Simulation summary

Within ωB97M(2) with measured sublimation enthalpies and rev-vdW-DF2's formation energy of the solid, the reaction Ni(acac)2(g) + SiH3N(CH3)2(g) → NiSi(s) + 2 Hacac(g) + CH3NCH2(g) + H2(g) (Hacac: acetylacetone (enol), acac: acetylacetonate) (remark: the same calculation in ωB97M-V missed its lab check) is found to have a reaction enthalpy at 298 K of 0.30 eV.